1. aqueous equilibrium [In(H2O)6]³⁺ + C2H4O7P2⁴⁻ ⇌ [In(C2H5O7P2)(OH)(H2O)3]⁻ + 2 H2O, ligand, in any protonation state: 1-hydroxyethane-1,1-diphosphonate: PBE0-D3(BJ)/SMD//B3LYP-D4 with 12 explicit outer waters (remark: the same calculation in ωB97M-V/SMD missed its lab check; the method's mean absolute error on like measurements is 2.2 log units) log10 of the binding constant at 25 °C 21.4
2. reaction [PtCl5(H2O)]⁻ + Cl⁻ ⇌ [PtCl6]²⁻ + H2O in aqueous solution: ωB97M-V/SMD//B3LYP-D4 with 12 explicit outer waters plus a DLPNO-CCSD(T) correction found without them (remark: the same calculation in ωB97M-V/SMD missed its lab check; the method's mean absolute error on like measurements is 2.3 log units) log10 of the binding constant at 25 °C 1.9
3. reaction [Fe(CN)2(H2O)4]⁺ + CN⁻ ⇌ [Fe(CN)3(H2O)3] + H2O in water, ligand, in any protonation state: cyanide: LC-ωPBE-D3(BJ)/SMD//B3LYP-D4 with no outer waters (remark: the same calculation in ωB97M-V/SMD missed its lab check; the method's mean absolute error on like measurements is 8.8 log units) log10 of the binding constant at 25 °C 23.4
4. the aqueous equilibrium [Cu(SO4)(H2O)3]⁻ + SO4²⁻ ⇌ [Cu(SO4)2]³⁻ + 3 H2O, ligand, in any protonation state: sulfate: ωB97M-V/SMD//B3LYP-D4 with no outer waters (remark: this method missed its lab check; the method's mean absolute error on like measurements is 8.1 log units) log10 of the binding constant at 25 °C 4.8, standard Gibbs energy of reaction at 25 °C -27.2 kJ/mol
5. [Fe(H2O)6]³⁺(aq) + C2O4²⁻(aq) ⇌ [Fe(C2O4)(H2O)4]⁺(aq) + 2 H2O, ligand, in any protonation state: oxalate: r2SCAN-D4/SMD//B3LYP-D4 with no outer waters (remark: the same calculation in ωB97M-V/SMD missed its lab check; the method's mean absolute error on like measurements is 8.8 log units) log10 of the binding constant at 25 °C 28.5
6. solution-phase equilibrium C2F3O2⁻ + [Cu(H2O)6]²⁺ ⇌ [Cu(C2F3O2)(H2O)5]⁺ + H2O (solvent: water), ligand, in any protonation state: trifluoroacetate: PBE0-D3(BJ)/SMD//B3LYP-D4 with no outer waters (remark: the same calculation in ωB97M-V/SMD missed its lab check; the method's mean absolute error on like measurements is 8.8 log units) log10 of the binding constant at 25 °C 5.1
7. the aqueous equilibrium [Cu(H2O)4]⁺ + C3H10N2 ⇌ [Cu(C3H10N2)(H2O)]⁺ + 3 H2O, ligand, in any protonation state: 1,3-diaminopropane: ωB97M-V/SMD//B3LYP-D4 with no outer waters (remark: this method missed its lab check; the method's mean absolute error on like measurements is 8.1 log units) log10 of the binding constant at 25 °C 12.2, standard Gibbs energy of reaction at 25 °C -69.9 kJ/mol
8. complexation equilibrium [Co(H2O)6]²⁺ + C6H4NO2⁻ ⇌ [Co(C6H4NO2)(H2O)4]⁺ + 2 H2O in water, ligand, in any protonation state: picolinate: PBE0-D3(BJ)/SMD//B3LYP-D4 with 12 explicit outer waters (remark: the same calculation in ωB97M-V/SMD missed its lab check; the method's mean absolute error on like measurements is 2.2 log units) log10 of the binding constant at 25 °C 11.4
9. aqueous-phase complex formation equilibrium [Co(H2O)6]³⁺ + HO2⁻ ⇄ [Co(HO2)(H2O)5]²⁺ + H2O, ligand, in any protonation state: peroxide: ωB97M-V/SMD//B3LYP-D4 with 12 explicit outer waters (remark: this method missed its lab check; the method's mean absolute error on like measurements is 1.8 log units; a ligand is largely a radical, so the oxidation state is only formal) log10 of the binding constant at 25 °C 17.9, standard Gibbs energy of reaction at 25 °C -102.0 kJ/mol
10. the aqueous equilibrium [Ce(HO2)(H2O)7]³⁺ + HO2⁻ ⇌ [Ce(HO2)2(H2O)5]²⁺ + 2 H2O, ligand, in any protonation state: peroxide: ωB97M-V/SMD//B3LYP-D4 with no outer waters (remark: this method missed its lab check; the method's mean absolute error on like measurements is 8.1 log units) log10 of the binding constant at 25 °C 21.5, standard Gibbs energy of reaction at 25 °C -122.9 kJ/mol
11. reaction of [Au(CH4N2S)(H2O)]⁺ with CH4N2S in water to give [Au(CH4N2S)2]⁺ and H2O, ligand, in any protonation state: thiourea: ωB97M-V/C-PCM//B3LYP-D4 with no outer waters (remark: the same calculation in ωB97M-V/SMD missed its lab check) log10 of the binding constant at 25 °C 12.7
12. aqueous complexation reaction [In(H2O)6]3+ + C2H6O2 = [In(C2H6O2)(H2O)5]3+ + H2O, ligand, in any protonation state: ethylene glycol: ωB97M-V/SMD//B3LYP-D4 with 12 explicit outer waters (remark: this method missed its lab check; the method's mean absolute error on like measurements is 1.8 log units; a species may have a lower form) log10 of the binding constant at 25 °C -0.8, standard Gibbs energy of reaction at 25 °C 4.5 kJ/mol
13. aqueous complexation reaction [In(NH3)5(H2O)]3+ + NH3 = [In(NH3)6]3+ + H2O: LC-ωPBE-D3(BJ)/SMD//B3LYP-D4 with no outer waters (remark: the same calculation in ωB97M-V/SMD missed its lab check; the method's mean absolute error on like measurements is 8.8 log units) log10 of the binding constant at 25 °C 5.1
14. formation of [InF4(H2O)2]⁻ from [InF3(H2O)4] and F⁻ in aqueous solution with release of 2 H2O: ωB97M-V/C-PCM//B3LYP-D4 with no outer waters (remark: the same calculation in ωB97M-V/SMD missed its lab check) log10 of the binding constant at 25 °C 17.9
15. aqueous equilibrium [Zr(H2O)8]⁴⁺ + F⁻ ⇌ [ZrF(H2O)7]³⁺ + H2O: ωB97M-V/SMD//B3LYP-D4 with 12 explicit outer waters (remark: this method missed its lab check; the method's mean absolute error on like measurements is 1.8 log units) log10 of the binding constant at 25 °C 10.4, standard Gibbs energy of reaction at 25 °C -59.6 kJ/mol
16. [VF3(H2O)3] + F⁻ = [VF4(H2O)2]⁻ + H2O in water: r2SCAN-D4/SMD//B3LYP-D4 with 12 explicit outer waters (remark: the same calculation in ωB97M-V/SMD missed its lab check; the method's mean absolute error on like measurements is 1.9 log units) log10 of the binding constant at 25 °C 1.2